First-principles data

## Ge5AsTe4 (space group I4/mmm), (103) surface, ending in Ge over Te and Ge
r2SCAN+rVV10 results
work function: 4.71 eV

## Ti3NiAl2N (space group Fd-3m), (111) face, terminated by 3 Al over 3 Ti
r2SCAN results
work function: 4.37 eV